Calculations on the reaction O-HfCl(OH)2* + H2O → O-Hf(OH)3* + HCl (co-reactant's ligand exchange; following O-H* + HfCl4 → O-HfCl3* + HCl and then O-HfCl3* + H2O → O-HfCl2(OH)* + HCl and then O-HfCl2(OH)* + H2O → O-HfCl(OH)2* + HCl; the grafted Hf is bonded to one O and one OH of the surface) on α-cristobalite SiO2(101) with 4.9 single silanols per nm² (1.63 nm² cell) with transition-state theory on ωB97M-V//r²SCAN+rVV10 (remark: r2SCAN+rVV10 missed its lab check on barriers; the products lie above the transition state; the saddle may be that of another motion) yield a lg(r/s⁻¹) per free surface site, gas → TS, 1 Torr, 100 °C of 1.0, a lg(r/s⁻¹) per free surface site, gas → TS, 1 Torr, 200 °C of 1.3, a lg(r/s⁻¹) per free surface site, gas → TS, 1 Torr, 300 °C of 1.6, a lg(r/s⁻¹) per free surface site, gas → TS, 1 Torr, 400 °C of 1.8, a log10[k(100 °C)/s⁻¹], starting from the adsorbed state of 1.5 and a log10[k(200 °C)/s⁻¹], starting from the adsorbed state of 3.8. With transition-state theory on HSE06-D3(BJ)//r²SCAN+rVV10, we obtain for the etch step (*Si)SiF3 + H2O(g) → *SiH + SiF3(OH)(g) (H2O breaking the last Si-Si back bond) on Si(111), with one H on each top Si atom (1.15 nm² cell) (remark: r2SCAN+rVV10 missed its lab check on barriers) a log10 of the pseudo-first-order rate constant in s⁻¹ per free site, from the gas at 1 Torr and 25 °C of -20.3, a log10 of the pseudo-first-order rate constant in s⁻¹ per free site, from the gas at 1 Torr and 250 °C of -10.6, a log10 of the pseudo-first-order rate constant in s⁻¹ per free site, from the gas at 1 Torr and 600 °C of -5.2 and a log10 of the kinetic constant in s⁻¹ for the adsorbed molecule passing over the barrier at 25 °C of -13.5. Calculations on the reaction Ge2H6(g) → GeH3* + GeH3* (dissociative adsorption; GeH3 goes to the Si atom and GeH3 to the Ge atom) at two bonded surface atoms (bare Si and bare Ge) on otherwise H-terminated Si(110) (in-plane supercell area 1.25 nm²) with transition-state theory on r²SCAN+rVV10 (remark: this method missed its lab check on barriers) yield a lg(r/s⁻¹) per free surface site, gas → TS, 1 Torr, 400 °C of 1.1, a lg(r/s⁻¹) per free surface site, gas → TS, 1 Torr, 600 °C of 1.3, a lg(r/s⁻¹) per free surface site, gas → TS, 1 Torr, 800 °C of 1.4, a lg(r/s⁻¹) per free surface site, gas → TS, 1 Torr, 1000 °C of 1.5, a log10[k(400 °C)/s⁻¹], starting from the adsorbed state of 8.8 and a log10[k(600 °C)/s⁻¹], starting from the adsorbed state of 9.7. Calculations on the reaction Ge2H6(g) → GeH3* + GeH3* (dissociative adsorption) at two bonded surface atoms (bare Ge and bare Ge) on otherwise H-covered Ge(110) (1.36 nm² cell) with transition-state theory on HSE06-D3(BJ)//r²SCAN+rVV10 with a ωB97M-V cluster correction (remark: r2SCAN+rVV10 missed its lab check on barriers) yield a lg(r/s⁻¹) per free surface site, gas → TS, 1 Torr, 300 °C of -2.4, a lg(r/s⁻¹) per free surface site, gas → TS, 1 Torr, 400 °C of -1.8, a lg(r/s⁻¹) per free surface site, gas → TS, 1 Torr, 500 °C of -1.3, a log10[k(300 °C)/s⁻¹], starting from the adsorbed state of 4.3, a log10[k(400 °C)/s⁻¹], starting from the adsorbed state of 5.5 and a log10[k(500 °C)/s⁻¹], starting from the adsorbed state of 6.4. Calculations on the reaction C2H4(g) → C2H4* (addition to dangling bonds; one C atom bonds to each site) at two neighbouring top atoms (bare C and bare C) on otherwise H-covered 4H-SiC(000-1) (0.98 nm² cell) with transition-state theory on HSE06-D3(BJ)//r²SCAN+rVV10 (remark: r2SCAN+rVV10 missed its lab check on barriers; a spin crossing wasn't calculated; its electronic state is in doubt) yield a lg(r/s⁻¹) per free surface site, gas → TS, 1 Torr, 1100 °C of 3.0, a lg(r/s⁻¹) per free surface site, gas → TS, 1 Torr, 1350 °C of 3.0 and a lg(r/s⁻¹) per free surface site, gas → TS, 1 Torr, 1600 °C of 3.0. Calculations on the reaction NH2* + H2S → SH* + NH3 (surface group's replacement) on β-Si3N4 (10-10) surface with NH2 and NH densities of 4.5 and 4.5 nm⁻², respectively (in-plane supercell area 1.32 nm²) with transition-state theory on HSE06-D3(BJ)//r²SCAN+rVV10 (remark: not checked against measurements) yield a lg(r/s⁻¹) per free surface site, gas → TS, 1 Torr, 100 °C of -6.1, a lg(r/s⁻¹) per free surface site, gas → TS, 1 Torr, 200 °C of -4.5, a lg(r/s⁻¹) per free surface site, gas → TS, 1 Torr, 300 °C of -3.4, a lg(r/s⁻¹) per free surface site, gas → TS, 1 Torr, 400 °C of -2.7, a common logarithm of the rate constant in s⁻¹ for going from an intermediate over the barrier at 100 °C of -2.0 and a common logarithm of the rate constant in s⁻¹ for going from an intermediate over the barrier at 200 °C of 1.0.